Simulation summary

Within r2SCAN meta-GGA, the bound O–vacancy pair, with the vacancy on the Si site, in niobium disilicide (space group P6$_2$22, No. 180) (O next to 1 Si) is found to have a Bader charge of O of -1.48 e and a Bader volume of O of 11.3 Å³. The N$_\text{O}$-Si$_\text{La}$ associate in A-type lanthanum sesquioxide (in its lowest form at each charge) was studied in DD-r²SCAN (remark: not checked against measurements), where its transition level above valence band (+2/0) equals 2.46 eV, its pressure coefficient of the transition level's height above the valence band (+2/0) equals 2 meV/GPa and its pressure coefficient of the transition level's depth below the conduction band (+2/0) equals 1 meV/GPa. Within HSE06 on r²SCAN geometries, a Ga atom (bonded to 4 O; 3.61 Å from the defect) at an O vacancy with one H 3.4 Å away (charge -1; as H on metal; the missing O was bonded to 3 In and 1 Ga; the metals nearest to the vacant site are In at 1.5 Å, In at 2.0 Å, Ga at 2.2 Å, In at 3.3 Å and Ga at 3.6 Å) in amorphous oxide of In and Ga in the atomic ratio 1:1 (remark: such values missed their lab check; a learned potential made the glass; metals trap two of the electrons, and in HSE06 such forms are almost never as stable as charge +1; the sign means little, as η is near 1) is found to have a quadrupole coupling C_Q of ⁷¹Ga of 14.4 MHz. Within RPBE on rescaled r²SCAN geometries, cleavage fracture on a (100) plane decorated with Ge_Cu substitutional defects in copper (space group Fm$\bar{3}$m, No. 225) (3.92 Ge per nm² or 1 per 4 primitive cells of the plane, neutral cell, cut between atomic planes 1.79 Å apart) (remark: the same calculation in r2SCAN missed its lab check) is found to have a change in the relaxed work of separation per Ge atom (its segregation energy from the crystal to the new surface, negative if it embrittles) of -0.59 eV and a relative change in the relaxed work of separation (from the pure crystal's) of -14.0 %. Within r2SCAN meta-GGA, As_Si substitution at the metastable configuration of the coincidence-site-lattice interface between C54 TiSi$_2$(001) and N-terminated wurtzite AlN(000$\bar{1}$) (most stable site, one solute atom per 0.79 nm², matched at 4:9 surface cells, rotated by 0.1°, AlN strained by 2.5% and 1.9%, with a the shortest axis and c the longest) (remark: an idealized interface, with no sites tried inside the AlN; the clean interface may be only metastable) is found to have a shortest As-Ti distance from the solute of 2.47 Å, a shortest As-Si distance from the solute of 2.49 Å, a Bader charge of the As solute of -1.09 e and a Voronoi volume of the As solute of 14.2 Å³. gaseous AlCl2(NEtMe) (name: dichloro(ethylmethylamido)aluminium) was studied in binary-encounter-Bethe (BEB) theory on G0W0 levels//ωB97X-D3(BJ) (remark: not checked against measurements), where its electron energy at the peak of the ionization cross section equals 70 eV. The ligand transfer O* + POCl3 → O-POCl2* + Cl*, which hands Cl to a top Si atom (originally bonded to 4 O) on amorphous SiO$_2$ bearing 1.4 free OH groups per nm² (1.45 nm² cell) was studied in HSE06-D3(BJ)//r²SCAN+rVV10 (remark: not checked against measurements; a lower path may exist; one patch of a glass that a learned potential made; the site is in a strained three-membered ring; the surface is metastable, as it has a lower form), where its activation barrier (from the adsorbed state) equals 2.38 eV, its transition-state energy (relative to the separated reactants) equals 1.41 eV, its reverse barrier equals 3.57 eV and its overall barrier (largest rise from any state to a later one) equals 2.38 eV. Within HSE06-D3(BJ)//r²SCAN+rVV10, the etch step (*N)2(*NH)Si(NH2) + HF(g) + H2O(g) → (*N)(*NH)SiF(NH2) + *NH + H2O(g) (HF breaking the Si-N back bond (to *N), with H2O as the proton's relay) on a-Si$_3$N$_4$ with 4.3 NH$_2$/nm² and 4.3 NH/nm² (at the Si that starts bonded to N at 1.71, N at 1.71, N at 1.81 and N at 1.85 Å, whose 1.81 Å bond breaks, 1.16 nm² cell) (remark: r2SCAN+rVV10 missed its lab check on barriers; a lower path may exist; its edge-sharing tetrahedra may be unusually reactive; one patch of a glass that a learned potential made; one site of one small amorphous model; the surface is metastable, as it has a lower form) is found to have an activation barrier (from the adsorbed state) of 1.54 eV, a transition-state energy (relative to the separated reactants) of -0.15 eV and a reverse barrier (from the adsorbed products) of 1.55 eV. Within ωB97M-V/C-PCM//B3LYP-D4, Cd-S bond breaking by OH⁻(aq) in CdS modeled as a Cd(OH)(H$_2$O)$_2$-SH cluster (3 further explicit waters, etchant at 1 mol/L, hydrolysis) (remark: this method missed its lab check; the metal has fewer neighbors than in many solids, so may react far more easily than its film; the metal may hold too few waters; ωB97M-V's barriers on metals are below measured ones) is found to have a Gibbs energy barrier at 25 °C (largest rise from the reactants or any minimum reached first) of 68.1 kJ/mol and a log10 of the Eyring rate per bond in s⁻¹ (25 °C, 1 mol/L of etchant) of 0.9. Within PBEsol on HSE06 geometries, the Ca$_\text{Al}$-Zr$_\text{Al}$ associate in corundum (aluminum(III) oxide) (charge +1, spin 1/2, about C1 symmetry, nucleus: Al with 6 O at 1.85 to 1.98 Å, 1.87 Å from the atom with the most spin) is found to have a net spin on the atom (in its Voronoi cell) of -0.003 electrons. CH$_2$OH adsorbed on F-precovered Rh(111) with 11.9 F atoms per nm² (1.01 nm² cell) was studied in RPBE//rev-vdW-DF2 (remark: the same calculation in rev-vdW-DF2 missed its lab check on clean surfaces; includes a transfer of charge that depends on the cell, and is probably overstated; it binds differently on the clean surface), where its change in adsorption energy from the clean surface (positive if weaker) equals -1.14 eV. The reaction Sn-O + H2O → Sn-OH + H-O of one molecule with one Sn-O bond in SnO$_2$ in the amorphous state (at one 2.05 Å bond picked as typical, with the attacked Sn bonded to 6 O, and the leaving O to 3 Sn at angles of 102° and 130° to the bond) was studied in r²SCAN on r²SCAN+rVV10 geometries (remark: barely checked against measurements; a learned potential made the glass; other bonds change too; probably about 0.2 eV too low, to judge by coupled cluster on molecules; the search is unsure in glasses with a metal; includes the molecule's move from another atom, where it may react more easily; the attacked bond doesn't fully break), where its activation barrier (from the molecule's lowest state beside the bond) equals 0.09 eV. Within r²SCAN+rVV10 in VASP, adsorption of Si$_2$Cl$_6$ on Ta-terminated θ-TaN(0001) (bare) (coverage 1.12 per nm², intact) (remark: this method missed its lab check; may be in another magnetic state; the surface is metastable, as it has a lower form; at best metastable, as a reacted form is lower in r2SCAN+rVV10) is found to have an adsorption energy (negative if bound) of -0.93 eV. Within rev-vdW-DF2, the reaction AlH(N(CH3)2)2* → AlH(N(CH3)2)* + N(CH3)2* on Al-terminated NiAl(100) (remark: this method puts whole depositions too far uphill) is found to have a reaction energy (each species adsorbed separately) of 0.04 eV. the reaction SiH3Cl* → SiH3* + Cl* on Si-terminated PtSi(011) (axes b < a < c) precovered with 3.8 CH2CHCH2 per nm² (1.58 nm² cell) was studied in harmonic transition-state theory on rev-vdW-DF2 (remark: this method missed its lab check on clean surfaces' barriers; the barrier may be too high, as the path starts above the reactants' lowest state), where its log10 of the forward rate constant in s⁻¹ (200 °C) equals 0.3, its log10 of the forward rate constant in s⁻¹ (300 °C) equals 2.2, its log10 of the forward rate constant in s⁻¹ (400 °C) equals 3.6, its log10 of the backward rate constant in s⁻¹ (300 °C, per site at unit coverages) equals -2.9 and its log10 of the reaction probability per collision from the gas (300 °C, if the layer doesn't block it) equals -10.0. a bilayer of SnSSe (Se-Sn-S from the bottom) on SnSe$_2$ in AbC CaB stacking (sites lettered from the bottom, anions in capitals, strained to a common lattice) was studied in rev-vdW-DF2 (remark: not checked against measurements), where its electrostatic potential step (vacuum above minus below) equals -317.7 mV. the intermediate in the aqueous oxidation of the Si-Ge bond of Si(OH)-Ge at a corner of a ten-atom cage cut from silicon and capped with H, as on a (111) face, with Si elsewhere (a cluster model of SiGe) by peracetic acid (3 further explicit waters, etchant at 1 mol/L, multistep oxidation; at this point: adduct) was studied in ωB97M-V/SMD//B3LYP-D4, where its Si-Ge Wiberg bond order (bond to the leaving group) equals 0.71, its intrinsic atomic orbital charge on the central Si equals 0.78 e and its intrinsic atomic orbital charge on the leaving Ge equals -0.14 e. Within rev-vdW-DF2, Ru(EtCp)2 adsorbed on Ru(0001) precovered with 3.8 CO per nm² (1.59 nm² cell) is found to have a shortest bond from adsorbate C to surface Ru of 2.35 Å, a longest C-C bond length within the adsorbate of 1.53 Å and a longest Ru-C bond length within the adsorbate of 2.21 Å. Within binary-encounter-Bethe (BEB) theory on G0W0 levels//ωB97X-D3(BJ), gaseous W(NH2) (name: amidotungsten) (remark: not checked against measurements; a ground state's spin is unsure) is found to have a peak total electron-impact ionization cross section of 10.7 Å² and an electron energy at the peak of the ionization cross section of 56 eV. Within RPBE on r²SCAN geometries, Hf diffusion via vacancies in moly disilicide (space group I4/mmm, No. 139) (on Mo's site, paired with a vacancy of Mo, rich limits set by the pure elements or spontaneous vacancies, ignoring other compounds) (remark: the same calculation in r2SCAN missed its lab check; may not be converged with the cell's size; an upper bound; diffusion in real samples may be far faster) is found to have an activation energy of diffusion with equilibrium vacancies (Mo-rich) of 9.17 eV and an activation energy of diffusion with equilibrium vacancies (Si-rich) of 7.79 eV. Within rev-vdW-DF2, an ordered monolayer of the phosphonic acid C11H25O4P (R-PO(OH)2 → RPO3H* + H*, R = 11-hydroxyundecyl, H* on a surface anion) on bare GaN(10-10) (2.43 molecules per nm², 2 per cell) (remark: this kind of calculation missed its lab check; such tilts were far too large; protons moved, so the layer isn't quite the equation's product) is found to have a mean tilt of the tails from the surface normal of 66.5 degrees. An added P atom in NiSi (space group Pnma) (having taken the site of one Si, which it pushed off) was studied in PBEsol + defect scattering theory (remark: not checked against measurements; less reliable, as a host atom has left its site; another form has nearly the same energy), where its residual resistivity in the dilute limit (averaged over directions) equals 31.8 μΩ cm per at.%. Within HSE06 on r²SCAN+rVV10 geometries, polar orthorhombic (Pca21) HfO2 with Sr on 6.25% of the cation sites and compensating vacancies on 3.12% of the O sites ((001) film at 0% biaxial strain, one quasi-random Hf30Sr2O62 cell, lowest unconstrained path found for polarization reversal in 32 formula units) (remark: not checked against measurements) is found to have a switching barrier of 30.0 meV per formula unit. Cr migration by the vacancy mechanism in Pd2Si (space group P-62m) (on Pd's site, paired with a vacancy of Pd) was studied in r2SCAN meta-GGA (remark: not checked against measurements), where its solute-vacancy binding energy (positive if they attract) equals 0.01 eV.